Formula & System & Theory & Remark & Base-10 logarithm of the equilibrium fractional coverage of the intact adsorbate at 250 °C, without reactions \\
\hline
non-crystalline SiO$_{2}$ with 4.1 surface OH groups per square nanometer & HfCl4 adsorbed on a full inhibitor layer of butyl(dimethylamino)dimethylsilane (bound by SiMe2(nBu)(NMe2) + H* → SiC6H15* + C2H7N; 2.1 per nm²), cell footprint 1.45 nm², gas pressure set to 10 Pa & transition-state theory on rev-vdW-DF2//r2SCAN+rVV10 & not checked against measurements; one patch of a glass that a learned potential made; the slab has a lower form; with estimated vibrations & -7.2 \\